DFT results

Calculations on the reaction PH3(g) → PH2* + H* (dissociative adsorption; PH2 goes to the Si atom and H to the Ge atom) at two neighbouring rebonded atoms at a step's foot (bare Si and bare Ge) on otherwise H-covered Si(001)-2×1 with rebonded SB steps (4.73 nm² cell) with r²SCAN+rVV10 yield a ZPE(TS) − ZPE(adsorbed state) of -0.11 eV, a difference in zero-point energy between the transition state and the separated reactants of -0.02 eV, a ZPE shift of the initial-state adsorption energy (before reaction) of 0.09 eV and a zero-point vibrational contribution to the energy of reaction, with the separated reactants as the zero of energy and the product as the final state of 0.05 eV. With r²SCAN+rVV10, we obtain for the etch step *Hf + *OH + HF(g) → *Hf-F + H2O(g) (HF turning OH into H2O) on hydroxylated m-HfO2 (001) surface, bridging OH density 7.6 nm⁻² (simulation cell with a 1.06 nm² cross-section parallel to the surface) a ΔE_ZPE for the barrier measured from the adsorbed state of -0.03 eV, a ΔZPE‡ (separated reactants → TS) of 0.05 eV, a zero-point energy change upon adsorption prior to reaction of 0.08 eV and a change in zero-point energy from the separated reactants to the separated products of 0.00 eV. Calculations on the reaction NH3(g) → NH2* + H* (dissociative adsorption) at the two atoms of one dimer (bare Si and bare Si) on Cl-terminated Si(001)-2×1 (except at the reaction site) (calculated in a cell of 2.36 square nanometers) with r²SCAN+rVV10 yield a ZPE contribution to Ea (from the adsorbed state) of -0.21 eV, a zero-point vibrational energy (ZPVE) correction to the transition state energy with respect to the isolated reactants of -0.06 eV, a ZPE(adsorbed pre-reaction complex) − ZPE(separated reactants) of 0.15 eV and a zero-point correction to the reaction energy (from the separated reactants to the product) of -0.01 eV. Calculations on the etch step (*N)2(*NH)SiF + HCl(g) + NH3(g) → (*N)2SiClF···*NH2 + NH3(g) (HCl adding across the Si-N back bond (to *NH), with NH3 as the proton's relay) on (0001) surface of β-Si3N4 terminated by NH2 (6.0 nm⁻²) and NH (6.0 nm⁻²) (computational cell spanning 1.50 nm² in the surface plane) with r²SCAN+rVV10 (remark: the saddle covers only a later part of the step) yield a zero-point correction to the activation barrier (from the start of the path) of -0.08 eV and a zero-point correction to the barrier measured from the separated reactants of 0.15 eV. With r²SCAN+rVV10, we obtain for the reaction In(CH3)3(g) + H* → In(CH3)2* + CH4(g) (exchange with a surface group; the molecule's C atom bonds to the surface group's H atom, and the rest of the molecule stays on the surface) at a surface P atom on H-capped GaP(001)-2×2 (1.18 nm² periodic cell with one H atom on every dimer) a ZPE(TS) − ZPE(adsorbed state) of -0.05 eV, a difference in zero-point energy between the transition state and the separated reactants of -0.02 eV, a ZPE shift of the initial-state adsorption energy (before reaction) of 0.03 eV and a zero-point correction to ΔE_rxn, from the separated reactants to the separated products of 0.08 eV. With r²SCAN+rVV10, we obtain for the reaction NMe2* + H* → HNMe2 (ligand's removal by adsorbed hydrogen; following HNMe2 → NMe2* + H*) on uncovered Rh(111) surface (cell cross-section 0.99 nm² parallel to the surface) (remark: r2SCAN+rVV10's magnetism here may be an artefact) a zero-point correction to the activation barrier of -0.10 eV and a change in the reaction energy on including ZPE, with the products fully separated of 0.15 eV. With r²SCAN+rVV10, we obtain for the reaction O-TiCl3* + H2O → O-TiCl2(OH)* + HCl (co-reactant's ligand exchange; following O-H* + TiCl4 → O-TiCl3* + HCl; the grafted Ti is bonded to one O and one OH of the surface) on amorphous InGaZnO4 with 6.9 OH/nm² (cell cross-section 1.16 nm² parallel to the surface) (remark: one patch of a glass that a learned potential made) a ZPE(TS) − ZPE(adsorbed state) of -0.01 eV, a difference in zero-point energy between the transition state and the separated reactants of 0.09 eV, a ZPE shift of the initial-state adsorption energy (before reaction) of 0.10 eV and a zero-point correction to ΔE_rxn, from the separated reactants to the separated products of -0.04 eV. Calculations on the etch step (*Ge)2(*GeH)GeF + HF(g) + NH3(g) → (*Ge)2GeF2 + *GeH2 + NH3(g) (HF breaking the Ge-Ge dimer bond, with NH3 as the proton's relay) on (2×1) Ge(100) with one hydrogen atom chemisorbed on each atom of the surface dimers (computational cell spanning 1.28 nm² in the surface plane) with r²SCAN+rVV10 yield a zero-point vibrational energy (ZPVE) correction to the barrier height from the adsorbed state of 0.03 eV, a zero-point correction to the barrier measured from the separated reactants of 0.17 eV, a zero-point energy correction to the co-adsorption energy of the two reactant molecules of 0.15 eV and a change in zero-point energy from isolated reactants to isolated products of 0.01 eV. With r²SCAN+rVV10, we obtain for the etch step (*O)2ZrF2 + H2O(g) → (*O)ZrF2(OH)···*OH (H2O adding across the Zr-O back bond; once the site has reacted with 1 HF; Zr in place of the reacting Si atom; the site also has a dative bond to *OH) on (101) surface of α-cristobalite SiO2 with a single-silanol density of 4.9 nm⁻² (computational cell spanning 1.63 nm² in the surface plane) a zero-point vibrational energy (ZPVE) correction to the barrier height from the adsorbed state of -0.12 eV, a zero-point correction to the barrier measured from the separated reactants of -0.02 eV, a zero-point energy term in the adsorption energy of the pre-reaction complex of 0.1 eV and a zero-point energy difference, product minus isolated reactants of 0.05 eV. Calculations on the reaction O-H* + O-AlMeCl* → (O)2AlCl* + CH4 (later ligand exchange; following O-H* + AlMe2Cl → O-AlMeCl* + CH4; the grafted Al is bonded to one O and two OH of the surface) on OH-terminated α-Al2O3(0001) with a bridging-OH coverage of 15.3 per nm² (cell cross-section 1.37 nm² parallel to the surface) with r²SCAN+rVV10 yield a zero-point correction to the activation barrier of -0.12 eV and a change in the reaction energy on including ZPE, with the products fully separated of -0.05 eV. With r²SCAN+rVV10, we obtain for the reaction H* + H* → H2(g) (recombinative desorption) at two top atoms that surface each other across a trough (Ga-H and As-H) on otherwise bare GaAs(110) (cell cross-section 1.35 nm² parallel to the surface) a zero-point correction to the activation barrier of -0.10 eV and a change in the reaction energy on including ZPE, with the products fully separated of -0.11 eV. With r²SCAN+rVV10, we obtain for the etch step CH3F(g) → CH3 (on 3 Co) + F (on 3 Co) (CH3F breaking its C-F bond) on bare cobalt (0001) facet (simulation cell with a 0.84 nm² cross-section parallel to the surface) a ΔE_ZPE for the barrier measured from the adsorbed state of -0.12 eV, a ΔZPE‡ (separated reactants → TS) of -0.09 eV, a zero-point energy change upon adsorption prior to reaction of 0.03 eV and a difference in zero-point vibrational energy between the product and the separated reactants of -0.09 eV. Calculations on the reaction AlCl3(g) → AlCl2* + Cl* (dissociative adsorption; AlCl2 goes to the Ga atom and Cl to the N atom) at two bonded surface atoms (bare Ga and bare N) on clean GaN (10-10) facet (cell cross-section 1.32 nm² parallel to the surface) with r²SCAN+rVV10 yield a ZPE(TS) − ZPE(adsorbed state) of -0.06 eV, a difference in zero-point energy between the transition state and the separated reactants of -0.02 eV, a ZPE shift of the initial-state adsorption energy (before reaction) of 0.04 eV and a zero-point vibrational contribution to the energy of reaction, with the separated reactants as the zero of energy and the product as the final state of 0.00 eV. With r²SCAN+rVV10, we obtain for the reaction MoO2Cl2 → MoO2Cl* + Cl* (dissociative adsorption) on uncovered Cu(111) surface (cell cross-section 0.88 nm² parallel to the surface) (remark: the saddle covers only a later part of the step) a ΔE_ZPE for the forward barrier, measured from the beginning of the path of -0.01 eV and a difference in zero-point energy between the transition state and the separated reactants of -0.01 eV. With r²SCAN+rVV10, we obtain for the reaction AlCH3(g) + H* → AlH(CH3)* (insertion in a surface bond) at a surface Si atom at a step's edge on bilayer-stepped 4H-SiC(000-1):H surface (cell cross-section 2.62 nm² parallel to the surface) a ZPE(TS) − ZPE(adsorbed state) of -0.02 eV, a difference in zero-point energy between the transition state and the separated reactants of 0.02 eV, a ZPE shift of the initial-state adsorption energy (before reaction) of 0.04 eV and a zero-point vibrational contribution to the energy of reaction, with the separated reactants as the zero of energy and the product as the final state of 0.04 eV. With r²SCAN+rVV10, we obtain for the reaction (O)2Zr(C5H5)(NMe2)* + H2O → (O)2Zr(C5H5)(OH)* + HNMe2 (co-reactant's ligand exchange; following O-H* + ZrCp(NMe2)3 → O-Zr(C5H5)(NMe2)2* + HNMe2 and then O-H* + O-Zr(C5H5)(NMe2)2* → (O)2Zr(C5H5)(NMe2)* + HNMe2; the grafted Zr is bonded to three O of the surface) on hydroxylated ZrO2 (monoclinic) (-111), 4.5 bridging OH/nm^2 (cell cross-section 1.33 nm² parallel to the surface) a ZPE(TS) − ZPE(adsorbed state) of -0.02 eV, a difference in zero-point energy between the transition state and the separated reactants of 0.07 eV, a ZPE shift of the initial-state adsorption energy (before reaction) of 0.09 eV and a zero-point correction to ΔE_rxn, from the separated reactants to the separated products of 0.04 eV. With r²SCAN+rVV10, we obtain for the reaction Si2H6(g) → SiH3* + SiH3* (dissociative adsorption; SiH3 goes to the Ge atom and SiH3 to the Sn atom) at the two atoms of one dimer (bare Ge and bare Sn) on Ge(001)-(2×1):H surface, apart from the reacting sites (cell cross-section 2.56 nm² parallel to the surface) a ZPE(TS) − ZPE(adsorbed state) of 0.02 eV, a difference in zero-point energy between the transition state and the separated reactants of 0.04 eV, a ZPE shift of the initial-state adsorption energy (before reaction) of 0.02 eV and a zero-point vibrational contribution to the energy of reaction, with the separated reactants as the zero of energy and the product as the final state of 0.03 eV. With r²SCAN+rVV10, we obtain for the ligand transfer F* + SiCl(CH3)3 → Cl* + SiF(CH3)3, which hands Cl to the added Al atom (originally bonded to 5 F) on alpha-AlF3 (01-12) slab with one surplus AlF3 formula unit on the surface (simulation cell with a 1.92 nm² cross-section parallel to the surface) a ΔE_ZPE for the barrier measured from the adsorbed state of -0.02 eV, a ΔZPE‡ (separated reactants → TS) of 0.02 eV, a zero-point energy change upon adsorption prior to reaction of 0.05 eV and a change in zero-point energy from the separated reactants to the separated products of -0.01 eV. With r²SCAN+rVV10, we obtain for the reaction O-H* + MgCp2 → O-Mg(C5H5)* + CpH (first ligand exchange) on hydroxylated MgO(111) with 13.1 bridging OH per nm² (cell cross-section 0.91 nm² parallel to the surface) (remark: crowded by its periodic images) a ZPE(TS) − ZPE(adsorbed state) of -0.11 eV and a difference in zero-point energy between the transition state and the separated reactants of -0.10 eV. Calculations on the reaction F* + SiMe3* → SiMe3F (ligand's removal by a reducing agent's fragment; following SiMe3F → SiMe3* + F*; the grafted Si is bonded to three Mo of the surface) on uncovered Mo(110) surface (cell cross-section 1.12 nm² parallel to the surface) with r²SCAN+rVV10 yield a zero-point correction to the activation barrier of 0.01 eV and a change in the reaction energy on including ZPE, with the products fully separated of 0.04 eV. Calculations on the ligand transfer F* + AlCl(CH3)2 → CH3* + AlFCl(CH3), which hands CH3 to the added Hf atom (originally bonded to 6 F) on HfF4(100) with one added HfF4 unit (simulation cell with a 1.52 nm² cross-section parallel to the surface) with r²SCAN+rVV10 yield a ΔE_ZPE for the barrier measured from the adsorbed state of 0.02 eV, a ΔZPE‡ (separated reactants → TS) of 0.08 eV, a zero-point energy change upon adsorption prior to reaction of 0.07 eV and a change in zero-point energy from the separated reactants to the separated products of -0.02 eV. Calculations on the reaction Zn (adatom) + In (top layer) → Zn (top layer) + In (adatom) (an adatom's exchange into the top layer) on clean InP (110) facet (cell cross-section 1.47 nm² parallel to the surface) with r²SCAN+rVV10 yield a zero-point correction to the activation barrier of -0.02 eV and a zero-point energy correction to the reaction energy of -0.01 eV. Calculations on the reaction Al(CH3)3(g) → Al(CH3)2* + CH3* (dissociative adsorption; Al(CH3)2 goes to the P atom and CH3 to the In atom) at two bonded surface atoms (bare In and bare P) on clean (110) InP (calculated in a cell of 1.47 square nanometers) with r²SCAN+rVV10 yield a ZPE contribution to Ea (from the adsorbed state) of -0.02 eV, a zero-point vibrational energy (ZPVE) correction to the transition state energy with respect to the isolated reactants of 0.05 eV, a ZPE(adsorbed pre-reaction complex) − ZPE(separated reactants) of 0.06 eV and a zero-point correction to the reaction energy (from the separated reactants to the product) of 0.05 eV. With r²SCAN+rVV10, we obtain for the reaction O-H* + GaMe3 → O-GaMe2* + CH4 (first ligand exchange) on hydroxylated rutile SnO2(110) at terminal and bridging OH coverages of 4.7 and 4.7 per nm² (cell cross-section 1.29 nm² parallel to the surface) (remark: sensitive to the slab's thickness) a ZPE(TS) − ZPE(adsorbed state) of -0.09 eV, a difference in zero-point energy between the transition state and the separated reactants of -0.03 eV, a ZPE shift of the initial-state adsorption energy (before reaction) of 0.06 eV and a zero-point correction to ΔE_rxn, from the separated reactants to the separated products of 0.04 eV. Calculations on the reaction N-AlMe(OiPr)* + NH3 + NH3 → N-Al(NH2)(OiPr)* + CH4 + NH3 (co-reactant's ligand exchange; following N-H* + AlMe2(OiPr) → N-AlMe(OiPr)* + CH4; the grafted Al is bonded to one N and one NH2 of the surface) on AlN(10-10), with one NH2 on each top Al and one H on each top N (0.93 nm² cell) with r²SCAN+rVV10 (remark: the saddle covers only a later part of the step) yield a ZPE(TS) − ZPE(adsorbed state) of -0.12 eV and a difference in zero-point energy between the transition state and the separated reactants of 0.04 eV. With r²SCAN+rVV10, we obtain for the etch step *AlH2 + *H → AlH3(g) (the Al is an adatom, and takes H from the terrace) on Al(111) with a terrace H density of 3.6 per nm² (simulation cell with a 1.10 nm² cross-section parallel to the surface) (remark: the saddle may be that of another motion) a zero-point correction to the activation barrier of -0.02 eV.